Computed values

GGA-PBEsol run on NbMoCN [#156], +1.5% uniaxial strain along [0001] finished: volume per atom = 10.3 A^3/atom
GGA-PBEsol run on WSiC2 [#156], P3m1 order with 38% unlike pairs finished: volume per atom = 11.5 A^3/atom
MACE-MPA-0 (machine-learned potential) run on AuAg2Sn3 [#42] finished: volume per atom = 22.8 A^3/atom
GGA-PBE run on NaCuAs [#194] finished: volume per atom = 21.0 A^3/atom
PBE+D3(BJ) run on SnGeSiN4 [Pm], -1% uniaxial strain along [100] (remark: doubtful) finished: harmonic average of the effective mass of holes over crystal directions = 4.000 m_e
GGA-PBE run on Sc4AlGaN6 [C2/m] finished: transverse sound velocity vt of the polycrystalline aggregate = 5.190 km s⁻¹, Debye temperature derived from elastic moduli = 778.5 K
GGA-PBEsol run on Nb2MnB2 [#127] finished: density = 7.903 g/cc, mean nearest-neighbour (NN) spacing = 2.153 Å, a-axis length = 5.800 Å, lattice parameter c = 3.277 Å, mean distance between the niobium site and the 6 closest atoms = 2.381 Å
SCAN run on TaMoS2Te2 [P-6m2], -0.8% uniaxial strain along [0001] finished: average DOS within approximately ±0.2 eV of the Fermi level = 0.705 states/eV per atom
revTPSS run on ScAg2Al [#225] finished: calculated bandgap = 0.00 eV
MACE-MPA-0 (machine-learned potential) run on PtPdFe2 [C2/m] (remark: without LO-TO splitting) finished: highest optical phonon frequency at Γ = 217 cm-1
HSE06@PBE run on SnS2, two-dimensional crystal, +1.5% biaxial strain in its plane finished: calculated smallest valence-to-conduction band gap at the same k-point = 2.590 eV
GGA-PBEsol run on TiSiO4 [Cmmm] finished: harmonic average of the effective mass of holes over crystal directions = 1.788 m_e
GFN1-xTB (tight binding) run on InGa2As3 [#119], +1.2% biaxial strain in the (001) plane finished: softest optical mode frequency at q = 0 (negative if unstable) = 37.09 cm-1
r²SCAN run on BeZn3S4 [#156], +1% biaxial strain in the (11-20) plane finished: harmonic average of the effective mass of holes over crystal directions = 0.568 m_e, strain energy = 1.681 meV atom⁻¹, mean biaxial stress (tension positive) = 1.556 GPa
PET-MAD-S 1.6 (machine-learned potential) run on Y2In3AlN6 [#38] finished: softest optical mode frequency at q = 0 (negative if unstable) = -294.0 cm-1
PBE+D3(BJ) run on NbMo2TaS8 [#187], at 1 GPa finished: volume per atom = 17.7 A^3/atom